Computed values

With rev-vdW-DF2, we obtain for rhombohedral Ge2BiSb3Te8 (space group #160) a cell length a of 4.300 Å, a cell parameter along the c axis of 82.67 Å, a density of 6.548 g cm⁻³, a ⟨dNN⟩ of 3.007 Å, a shortest bond length from Te to its first coordination sphere of 2.857 Å and a longest Te bond length in the first coordination shell of 3.265 Å. With HSE06@PBE, we obtain for monoclinic ordered Sn0.5Si0.5S2 (space group #5) a computed lowest direct band-gap energy E_dir of 2.676 eV. Calculations on a sheet of VSe2 with PBE yield a D(E) averaged from about 0.2 eV below to about 0.2 eV above EF of 0.470 states/eV per atom, a DOS spin polarization near EF of -8.75 % and an average in-plane Young's modulus Y2D of 63.98 N/m. With PBEsol, we obtain for monoclinic LuNbO4 (space group #13) ((001)-plane biaxial strain: +1.5%, cell clamped out of plane) a strain energy per atom of 5.202 meV/atom and an avg. in-plane stress (+ = tension) of 5.032 GPa. When unstrained SiC (4H, P63mc) is measured, the band gap is 3.2 eV (298 K). With GW (G₀W₀@PBEsol), we obtain for 4H-SiC (+2.4% (0001) biaxial strain) a computed energy band gap of 2.9 eV. Calculations on tetragonal NaSb (space group #123) (keeping the NaBi lattice) with AM05 yield a D(E) averaged from about 0.2 eV below to about 0.2 eV above EF of 0.434 states/eV per atom and an average band velocity magnitude at EF of 9.247 10⁵ m/s. Calculations on trigonal MgZn2O3 (space group #156) (P3m1 configuration, 17% heteroatomic pairs) with BLYP yield a V/N of 13 A^3/atom. Calculations on tetragonal In2AlP3 (space group #119) (keeping the In2AlAs3 lattice) with PBE yield an electron effective mass m* of 0.04 m₀. Calculations on orthorhombic TaFeSi (space group #62) with PBE yield a magnetic moment of 0.0 μB/atom. Calculations on cubic W3Ni (space group #221) with r²SCAN yield a V/N of 14 A^3/atom. Calculations on orthorhombic AgAu2 (space group #63) (-0.5% (001) biaxial strain) with vdW-DF2 yield a D(E) averaged from about 0.2 eV below to about 0.2 eV above EF of 0.274 states/eV per atom. With PBE0@PBE, we obtain for SnGe7Se8 (space group Cm) a computed lowest direct band-gap energy E_dir of 2.113 eV. Calculations on cubic Ru3Rh (space group #221) ((110)-plane biaxial strain: +3%, cell clamped out of plane) with PBE yield a computed energy band gap of 0.0 eV. With PBEsol, we obtain for tetragonal Rb2HgF4 (space group #139) (under 0.5 GPa) an electron effective mass m* of 0.61 m₀. Calculations on hexagonal Zr3Cu4Si2 (space group #189) (keeping the Zr3Cu4Ge2 lattice) with PBE yield a D(E) averaged from about 0.2 eV below to about 0.2 eV above EF of 0.391 states/eV per atom. With PBEsol, we obtain for rhombohedral Sc3GaO6 (space group #146) (+3% (11-20) biaxial strain) a strain energy per atom of 16.01 meV/atom and an avg. in-plane stress (+ = tension) of 7.654 GPa. Calculations on monoclinic Pb2SnTiO6 (space group #14) (-1.5% (001) biaxial strain) with PBEsol yield a computed energy band gap of 1.4 eV. Calculations on monoclinic LuAlNb2O8 (space group #8) with r²SCAN yield an electron effective mass m* of 1.25 m₀. With PBE, we obtain for monoclinic ordered Nb0.5Ta0.5W (space group #10) ((001)-plane biaxial strain: -2.4%, cell clamped out of plane) a D(E) averaged from about 0.2 eV below to about 0.2 eV above EF of 0.648 states/eV per atom, an average band velocity magnitude at EF of 6.087 10⁵ m/s and an avg. in-plane stress (+ = tension) of -14.40 GPa. With PBEsol, we obtain for rhombohedral Cd3InAlO6 (space group #160) (keeping the Zn3InAlO6 lattice) a ⟨dNN⟩ of 2.012 Å and an average Cd-site bond length (4 nearest neighbors) of 2.050 Å. With LDA, we obtain for rhombohedral ordered Ga0.5Al0.5Sb (space group #160) (under 3 GPa) a computed energy band gap of 0.4 eV. With r²SCAN, we obtain for tetragonal ordered Sn0.5Ge0.5O2 (space group #109) (-1.5% (001) biaxial strain) a directionally averaged hole effective mass (harmonic mean) of 1.372 m₀. With r²SCAN+D3(BJ), we obtain for spinel MgIn2Se4 (remark: doubtful: it includes the strain energy of another functional's geometry) a ΔE (vs. I-42d phase) of -43.07 meV/atom. Calculations on hexagonal CdSc2SnO6 (space group #187) (under 9 GPa) with r²SCAN yield a cell length a of 3.494 Å, a cell parameter along the c axis of 11.75 Å, a density of 5.573 g cm⁻³, a ⟨dNN⟩ of 2.016 Å, a shortest bond length from Sc to its first coordination sphere of 2.076 Å and a longest Sc bond length in the first coordination shell of 2.336 Å.